DFT results

WF6 adsorbed on AlN(0001), with NH2 on three in four of the top Al atoms and NH3 on the rest, coverage 1.00 per nm², intact by rev-vdW-DF2//r2SCAN+rVV10 (remark: not checked against measurements; the gap nearly closes, so it's sensitive to the cell and method; the slab has an unscreened polarization field) → E_ads (negative for stable adsorption) -0.27 eV
CF2C(O)CHC(CF3)O/Cu(111) by r2SCAN+rVV10//rev-vdW-DF2 (remark: the same calculation in rev-vdW-DF2 missed its lab check) → formation energy referenced to gas-phase H2O, CH4, HF and H2 10.01 eV
glassy InGaZnO4, O atom (neighbours Ga at 1.80 Å (which has 4 O), Ga at 1.88 Å (5 O), Zn at 1.92 Å (5 O)), defect-free, quenched sample 1, 1 eV broadening, energy scale calibrated to ZnO's measured peak by r2SCAN with half a core hole (remark: not checked against measurements; a learned potential made the glass) → oxygen K-edge photoabsorption cross section at peak 1 of 3 0.79 Mb, absolute height of the 2nd of 3 peaks in the oxygen K-edge absorption spectrum 1.10 Mb, σ_peak (O K-edge XAS, peak 3 of 3) 1.03 Mb
bare Pt(111) surface, ordered monolayer of the thiol C18H38S (R-SH → RS* + ½ H2, R = octadecyl), 3.75 molecules per nm², 1 per cell by optB88-vdW on rev-vdW-DF2 geometries (remark: this kind of calculation missed its lab check; such changes were mostly too negative; noisy by about 0.05 eV) → work function shift ΔΦ on coating -2.07 eV
gas-phase ion-pair formation e⁻ + TeMe(NCO) → TeMe⁺ + NCO⁻ + e⁻ by B2GP-PLYP-D3(BJ)//ωB97X-D3(BJ) (remark: not checked against measurements) → reaction threshold energy from thermochemistry at 0 K 7.36 eV
polar orthorhombic (Pca21) HfO2 with La on 12.5% of the cation sites and W on 6.25% of the cation sites, stress-free, one quasi-random Hf26La4W2O64 cell, single domain, axis 1 the long one and 3 along the polarization as counted from fluorite by r2SCAN+rVV10 (remark: not checked against measurements) → elastic stiffness C44 79 GPa, elastic stiffness C55 67 GPa, elastic stiffness C66 99 GPa
SnCl4 on a β-Si3N4(0001) substrate with NH2 and NH areal densities of 6.0 and 6.0 nm⁻², respectively, coverage 0.67 per nm², intact by r2SCAN+rVV10 → adsorbate net charge from Bader analysis -0.25 e, vacuum level shift upon adsorption 1.44 eV
polar orthorhombic (Pca21) Hf0.5Zr0.5O2 with La on 18.8% of the cation sites and compensating vacancies on 4.69% of the O sites, stress-free, one quasi-random Hf13Zr13La6O61 cell, single domain, axis 1 the long one and 3 along the polarization as counted from fluorite by HSE06 (remark: not checked against measurements; the polar phase is strongly distorted) → piezoelectric coefficient e31 -0.93 C m⁻², piezoelectric coefficient e32 -0.66 C m⁻², piezoelectric coefficient e15 -0.24 C m⁻², piezoelectric coefficient e24 0.54 C m⁻²
Bi-substituted GaAs (F-43m, 3.12% Bi occupancy on the As site, 6.9×10²⁰ cm⁻³), periodic array of neutral dopants, at the undoped r2SCAN lattice, no spin-orbit coupling by r²SCAN (remark: not checked against measurements) → conduction electron group velocity as a fraction of the undoped band's at the filling level for one electron per dopant atom, corrected for folding by the dopant superlattice 1.01, unfolded CB spectral weight at EF assuming 1 e⁻ per dopant 97 %, relative Bi weight in conduction-band states at the one-electron-per-dopant filling level 0.8 %, site-projected conduction-band weight (replaced atom, before doping, at the level reached with one electron per dopant) 1.2 %
RhCl2 + HCl abstraction channel of the gas-phase H + RhCl3 reaction by ωB97X-D3(BJ) (remark: a ground state's spin is unsure) → length of the reacting Rh–Cl bond in the first reactant 2.16 Å, first-reactant Mayer bond order for the Rh–Cl bond that undergoes reaction 1.09, Hirshfeld charge of Rh in the first reactant 0.47 e
molybdenum disilicide [I4/mmm], C11b structure, in tension along [110], other stresses relaxed by r²SCAN (remark: past the first instability in r2SCAN) → transverse strain along [001] at 27.5% tensile strain -1.6 %
an O vacancy near the interface of Si4O5N2 on Si(001), 4.7 Å into the amorphous Si4O5N2 from interface 1, total charge 0, reaction: among the atoms of Si-Si + H2, a step that breaks H-H and forms Si-H and Si-H by RPBE (remark: one path at one site in one model; a more direct path may be much lower; may include a change elsewhere in the stack; not checked against measurements) → energy of the transition state with respect to the neutral site plus free H2 1.70 eV
gaseous GeCl(NH2)2, name: diamidochlorogermanium by binary-encounter-Bethe (BEB) theory on Hartree-Fock orbitals with an ωB97M-V threshold (remark: not checked against measurements) → total ionization cross section at an incident electron energy of 70 eV 11.3 Å², total ionization cross section at an incident electron energy of 100 eV 10.9 Å², total ionization cross section at an incident electron energy of 200 eV 8.55 Å², total ionization cross section at an incident electron energy of 500 eV 4.96 Å², total ionization cross section at an incident electron energy of 1000 eV 2.99 Å²
alpha-gallium oxide [R-3c], O-site H (H_O), charge +1, no free-carrier scattering, 1e20 defects/cm³, averaged over directions by PBEsol (partly with r2SCAN force constants) + T-matrix and Boltzmann transport (remark: the same calculation in r2SCAN missed its lab check on dopants that give free carriers; the defect's scattering is probably a little low) → lattice thermal conductivity κL at 200 K 23.4 W/mK, lattice thermal conductivity κL at 400 K 10.4 W/mK, lattice thermal conductivity κL at 600 K 6.86 W/mK
unsupported 5-cation-layer Hf0.5Zr0.5O2 (010) slab cleaved from the monoclinic P21/c phase, Hf and Zr in alternate planes, bare by r2SCAN+rVV10 (remark: this method missed its lab check; it may have no barrier to the lower form; only metastable) → Δd_1,2/d_bulk (cation layers counted from the higher-vacuum-level face) -7.9 %, Δd_2,3/d_bulk (cation layers counted from the higher-vacuum-level face) 1.6 %, Δd_3,4/d_bulk (cation layers counted from the higher-vacuum-level face) 0.2 %, Δd_4,5/d_bulk (cation layers counted from the higher-vacuum-level face) 0.3 %
rock salt AlN with Be on 6.25% of the cation sites and compensating vacancies on 2.08% of the N sites, stress-free, one quasi-random Al45Be3N47 cell by r2SCAN+rVV10 (remark: this method missed its lab check) → relative energy with respect to the wurtzite phase 280.5 meV per formula unit